{"compound": "amorphous SiO₂ with 4.1 OH/nm²", "system": "full inhibitor layer of butyl(dimethylamino)dimethylsilane (bound by SiMe2(nBu)(NMe2) + H* → SiC6H15* + C2H7N), 1.45 nm² periodic slab, molecular surface concentration 2.1 nm⁻²", "method": "r2SCAN+rVV10", "remark": "one patch of a glass that a learned potential made; the slab has a lower form", "vacuum-aligned highest occupied level of the slab [eV]": -6.60, "E_CBM − E_vac of the slab [eV]": -1.29}
{"compound": "(0001)-oriented β-Si₃N₄ covered by NH₂ and NH species at respective areal densities of 6.0 and 6.0 per nm²", "system": "etch step (*N)2(*NH)SiCl + HF(g) + H2O(g) → (*N)2(*NH)SiF + HCl(g) + H2O(g) (HF replacing Cl, with H2O as the proton's relay), supercell cross-section 1.50 nm²", "method": "r2SCAN+rVV10", "E_HOMO (slab, before reaction, vs. vacuum) [eV]": -4.51, "slab LUMO energy vs. vacuum before the reaction step [eV]": -0.60, "slab HOMO energy vs. vacuum after reaction, with any gas-phase product removed [eV]": -4.51, "vacuum-aligned lowest unoccupied level of the product slab, free of gaseous products [eV]": -0.60}
{"compound": "Si(100)-(2×1) surface with one NH₂ and one H per dimer and all NH₂ groups aligned on one side of the row", "system": "inhibitor layer of aniline (bound by aniline → C6H6N* + H*, opening a bond of the surface), 1.18 nm² periodic slab, molecular surface concentration 0.8 nm⁻²", "method": "r2SCAN+rVV10", "remark": "this layer may not form", "vacuum-aligned highest occupied level of the slab [eV]": -4.47, "E_CBM − E_vac of the slab [eV]": -2.90}
{"compound": "clean AlN(0001)-2×2 with Al adatoms", "system": "reaction Al(CH3)3(g) → Al(CH3)2* + CH3* (dissociative adsorption; Al(CH3)2 goes to the Al rest atom and CH3 to the Al adatom) at an adatom and the nearest rest atom (bare Al and bare Al), 1.00 nm² cell", "method": "r2SCAN+rVV10", "remark": "its k-points omit Γ, so the gap may be too wide", "pre-reaction HOMO level of the slab relative to E_vac [eV]": -4.51, "energy of the slab's lowest unoccupied state relative to the vacuum level before reaction [eV]": -3.00}